DFT results

| formula | space group | functional | incompressibility [GPa] |
|---|---|---|---|
| WHf2CN2 | P3m1, no. 156 | DFT (PBEsol) | 291 |
| NbRuAl$_2$ | I$\bar{4}$m2, no. 119 | DFT (PBEsol) | 181 |